DFT results

[DD-PBE0 on HSE06 geometries] m-zirconium oxide, point defect Zr_i, charge -1, spin 1/2, about C1 symmetry, nucleus: Zr with 7 O at 2.04 to 2.34 Å, 4.19 Å from the atom with the most spin (remark: hardly checked against measurements for such a metal; the orbital term is left out, and may be large; the isotropic part lacks core polarization): axial hyperfine parameter b of ⁹¹Zr (defined by A∥ = a + 2b) = 1.52 MHz